Simulation summary

With r2SCAN+SOC, we obtain for negative charge carriers (e⁻) in Ba4Bi3SbO12 (No. 12) (remark: The undoped crystal's own electrons and holes change the coefficient by 10 μV/K or more up to 10¹⁸ per cm³ at 900 K, and the second set's often at heavier doping and lower temperature too. Those values hang on the gap, and on giving electrons and holes the same relaxation time. r2SCAN usually makes a gap too narrow. HSE06 gives these bands a gap of 1.33 eV) a highest power factor normalised by the relaxation time at 300 K of 8.6 ×10¹⁰ W/(m K² s), a highest power factor normalised by the relaxation time at 600 K of 22 ×10¹⁰ W/(m K² s) and a highest power factor normalised by the relaxation time at 900 K of 29 ×10¹⁰ W/(m K² s).
With DFT (r2SCAN), we obtain for HfAuIn (F-43m) a temperature coefficient of the band gap at 300 K of -0.21 meV/K, a zero-point renormalization of the band gap of -21 meV, a band gap renormalization at 300 K of -69 meV, a change in band gap from 0 to 300 K of -48 meV and an average electronic permittivity εel of 18.80.
Calculations on negative charge carriers (e⁻) in SmIrSi3 (No. 107) with r2SCAN+SOC (remark: The undoped crystal's own electrons and holes change the coefficient by 10 μV/K or more up to 10²¹ per cm³ at 300 K, up to 10²¹ at 600 K and up to 10²¹ at 900 K, and the second set's often at heavier doping and lower temperature too. Those values, of which some even have their sign reversed, hang on the overlap, and on giving electrons and holes the same relaxation time. In the DFT code and without spin-orbit coupling, HSE06 gives these bands no gap) yield a Seebeck coefficient S at T = 900 K and doping concentration 1e+18 cm⁻³ of 5 μV K⁻¹, a Seebeck coefficient S at T = 900 K and doping concentration 1e+19 cm⁻³ of 5 μV K⁻¹, a Seebeck coefficient S at T = 900 K and doping concentration 1e+20 cm⁻³ of 5 μV K⁻¹ and a Seebeck coefficient S at T = 900 K and doping concentration 1e+21 cm⁻³ of 3 μV K⁻¹.
Calculations on Sr2RuIrO6 (No. 148) with PBEsol+U yield a high-frequency dielectric constant of 25.1, a lattice contribution to the static dielectric constant of 19.8, a n of 5.01, a birefringence magnitude of 0.296, an electronic zero-frequency reflectivity R(0) of 0.445 and an electronic polarizability αe of 25.5 Å³ per formula unit.
With HSE06+SOC, we obtain for BaTeS2 (Imm2) an undoped a-axis Seebeck coefficient at 900 K of 538 μV K⁻¹, a Seebeck tensor component Sbb at 900 K without doping of 223 μV K⁻¹ and an intrinsic c-axis thermopower at 900 K of -522 μV K⁻¹.
Calculations on negative charge carriers (e⁻) in AgGaGeSe4 (No. 82) with HSE06+SOC yield a maximum power factor divided by relaxation time at 300 K with a Seebeck coefficient magnitude of at least 100 μV/K of 1.9 ×10¹⁰ W/(m K² s) and a maximum power factor divided by relaxation time at 600 K with a Seebeck coefficient magnitude of at least 100 μV/K of 19 ×10¹⁰ W/(m K² s).
With r2SCAN+rVV10, we obtain for Hg3BeTe4 (I-42m) a √⟨u²⟩ per Cartesian component for Hg at 298 K of 0.181 angstrom, a √⟨u²⟩ per Cartesian component for Be at 298 K of 0.128 angstrom and a √⟨u²⟩ per Cartesian component for Te at 298 K of 0.130 angstrom.
With DFT (r2SCAN), we obtain for antifluorite magnesium germanide (No. 225) a hole effective mass in the Fröhlich model of 0.48 m_e and a Frohlich mass (electron) of 0.26 m_e.